First-principles data

According to r²SCAN, Pd2Cu2Sb (R-3m) has an imaginary part of the dielectric constant due to interband transitions at 3 eV of 8.8 and an imaginary part of the dielectric constant due to interband transitions at 5 eV of 7.1.

At the r²SCAN level, VCoIrAl (No. 216) shows an imaginary part of the dielectric constant due to interband transitions at 3 eV of 23 and an imaginary part of the dielectric constant due to interband transitions at 5 eV of 9.4.